a ScPd3(110) (Pm-3m)/ZnS(110) (F-43m) stack was studied in r2SCAN+rVV10 (remark: this method failed a lab check: work of separation), where its interfacial work of separation equals 2.06 J m⁻².

a ZnSiO3(100) (C2/c)/TiO2(101) (P4_2/mnm) stack was studied in r2SCAN+rVV10, where its interfacial work of separation equals 1.34 J m⁻², its shortest nearest-neighbour distance across the interface equals 1.92 Å and its interfacial dipole energy equals -1.34 eV.